Calculated properties

r2SCAN meta-GGA gives ordered InTe0.5S0.5 (Pmn21) (remark: doubtful: it relaxed to a cell whose proportions differ from the given one's by over 8%) a volume of 30 Å³ per atom.

optB88-vdW predicts that the point defect As_Se (site 2 of 5) in ordered SnS0.75Se1.25 (P3m1) (1-in-15 replacement) (remark: doubtful: the moment doesn't fit the electron count, so bands are partly filled on this k-mesh) has a net spin moment of the cell of 0.745 μB and a largest spin moment on one atom of 0.197 μB.

DFT (PBEsol) predicts that the point defect Na_Sn in cubic barium tin oxide (1-in-8 replacement) (remark: doubtful: the moment doesn't fit the electron count, so bands are partly filled on this k-mesh) has a net spin moment of the cell of 2.726 μB and a largest spin moment on one atom of 0.226 μB.

HSE12 predicts that an Y2PdGe(010) slab (Amm2) (thickness t = 3.9 Å) has an ionization potential of 2.1 eV.

DFT (PBEsol) predicts that CsCl-type CaPd has a density of states within about 0.2 eV of the Fermi level of 0.397 states/eV per atom.

r2SCAN meta-GGA predicts that ordered KI0.25Cl0.75 (Pm-3m) has a density of 2.298 g/cm³, a mean distance to the nearest neighbour of 3.277 Å, a lattice constant a of 6.554 Å, a mean distance from Cl to its 6 nearest neighbours of 3.277 Å and a mean distance from I to its 6 nearest neighbours of 3.277 Å.

v2-sregTM gives the point defect Pb_In (10-fold site) in Sr3In11 (C2/m) (1-in-22 replacement) a density of states within about 0.4 eV of the Fermi level of 0.385 states/eV per atom.

PET-OMAD-S (machine-learned potential) gives the neutral point defect B_i in ordered Hf0.5Zr2Ti0.5Si2 (P4/m) (30-atom host supercell, chemical potentials taken from the elemental phases) a formation energy of -0.7 eV.

DFT (PBEsol) predicts that a Co3NiSiGe(100) slab (Pmn21) (thickness t = 3.7 Å) has a mean distance to the nearest neighbour of 2.366 Å, a distance between the film's outermost nuclei of 2.255 Å and a shortest distance between two atoms of 2.259 Å.

HISS predicts that the neutral point defect Y_Mg in Mg3Y3PtGa2 (P31m) (27-atom simulation cell) has a density of states within about 0.4 eV of the Fermi level of 0.467 states/eV per atom.

r2SCAN meta-GGA predicts that a Ru2Co(0001) slab (P-3m1) (thickness t = 6.3 Å) (remark: doubtful) has a surface energy of 2.6 J/m².

r2SCAN meta-GGA gives a V2Pt(101) slab (I4/mmm) (thickness t = 12.9 Å) a work function of 4.5 eV.

B3LYP gives NiCN2 (nickel carbodiimide) (Cmcm) a calculated widest gap near the Fermi level of 3.190 eV, a calculated gap between filled and empty levels of 3.190 eV and a largest spin moment on one atom of 1.552 μB.

SevenNet-0 (machine-learned potential) predicts that a Ca2GaSi(010) slab (Amm2) (thickness t = 8.8 Å) has a surface energy of 0.7 J/m².

vdW-DF2 predicts that the neutral point defect V_Se (site 5 of 8) in ZrSn4S2Se8 (P3m1) (45-atom host supercell, chemical potentials taken from the elemental phases) (remark: doubtful: it includes the strain energy of another functional's geometry) has a formation energy of 0.4 eV.

r2SCAN meta-GGA predicts that Sn2SO3 (R-3m) has a transverse speed of sound in a polycrystal of 3.081 km/s and an elastic Debye temperature of 399.7 K.

DFT-LDA predicts that the point defect Te_As (site 1 of 2) in Ga5As3Se3 (Pmm2) (1-in-12 replacement) has a calculated gap between filled and empty levels of 0.000 eV.

r2SCAN meta-GGA gives RbCaCl3 (rubidium calcium chloride) (P4/mbm) a formation energy of -2.6 eV per atom.

rVV10 predicts that an atomically thin sheet of ScGe2Sb3Te8 (Cm) (1-layer-thick film) has a cleavage energy of 0.4 J/m².

r2SCAN+SOC gives the point defect Sr_Sc in AlB2-type scandium diboride (1-in-8 replacement) a density of states within about 0.4 eV of the Fermi level of 0.283 states/eV per atom.

BEEF-vdW predicts that the neutral point defect V_Hf (site 1 of 2) in Hf4Ta2Al3C3 (C2/c) (24-atom host supercell, chemical potentials taken from the elemental phases) (remark: doubtful: it includes the strain energy of another functional's geometry) has a formation energy of 4.9 eV.

DFT (PBEsol) gives AgSn2Sb (R-3m) a volume of 25 Å³ per atom.

DFT (PBEsol) predicts that the neutral point defect V_Zn (site 1 of 2) in CdZn2S3 (R3m) (24-atom host supercell, chemical potentials taken from the elemental phases) has a formation energy of 4.0 eV.

HSE06 hybrid DFT predicts that SiGe (Fmmm) has a volume of 23 Å³ per atom.

HSE06 hybrid DFT gives Zn4AuP7 (P1) (far pair) (remark: doubtful: it includes the strain energy of another functional's geometry) an interaction energy of the pair (negative for attraction) of -0.001 eV.

DFT (PBEsol) predicts that a TiAl3-type VPt3(100) slab (thickness t = 3.8 Å) has a net magnetic moment of 0.2 μB per atom.

HSE06 hybrid DFT gives neutral vanadium on the Li site (next to 4 Li, 4 N and 2 V) in alpha-lithium nitridovanadate (48-atom host supercell, chemical potentials taken from the elemental phases) (remark: doubtful: it includes the strain energy of another functional's geometry) a formation energy of 1.3 eV.

HSE06 hybrid DFT predicts that the point defect N_O in a sheet of CdSn2O2Br2 (x_N = 25%) (remark: doubtful) has a work function of 5.9 eV.

HSE06 hybrid DFT gives the neutral point defect Se_S (site 2 of 2) in Cd5ZnS2Se4 (Cm) (36-atom simulation cell) a calculated widest gap near the Fermi level of 1.761 eV and a calculated gap between filled and empty levels of 1.761 eV.

TASK gives ordered Mg1.5Cd0.5SnO4 (Pm) (remark: doubtful) a hole mass (harmonic mean over directions) of 7.866 m_e.

LAK predicts that LaPd (P21/m) has a density of states within about 0.4 eV of the Fermi level of 0.746 states/eV per atom.

DFT (PBEsol) gives an atomically thin sheet of Bi3InSb2Te9 (remark: doubtful) an ionization potential of 5.2 eV.